Computed values

We ran DFT-r2SCAN on the (10-14) surface plane of Nb3CuC2S2 (space group P3m1, #156) and found that its surface formation energy is 1.32 J/m2. When the (11-22) surface of YZrOs4 (space group P63mc) is calculated with DFT-r2SCAN, the surface formation energy is 2.55 J/m2. When Pa2GeO6 (space group P-1) is calculated with DFT-r2SCAN, the enthalpy of formation is -3.23 eV atom⁻¹. When the (103) surface of LiCuZnSnS4 (space group I-4) is calculated with r2SCAN+rVV10, the surface formation energy is 0.74 J/m2. We ran DFT-r2SCAN on KNa13Ra7Ba14Hg7As14S14 (space group P3, #143) and found that its density is 4.93 g/cm³, its energy relative to the most stable decomposition products is 36 meV per atom and its cohesive energy E_c is 3.33 eV atom⁻¹. We ran DFT-r2SCAN on SrAl3 (space group P63/mmc, #194) and found that its volume per atom is 22.0 Å³/atom. When K12BaY13BiS25 (space group P1) is calculated with DFT-r2SCAN, the magnetic moment per atom is 0.00 μ_B/atom. When the (10-11) surface of CuSbTe (space group P-3m1) is calculated with DFT-r2SCAN, the surface formation energy is 0.34 J/m2.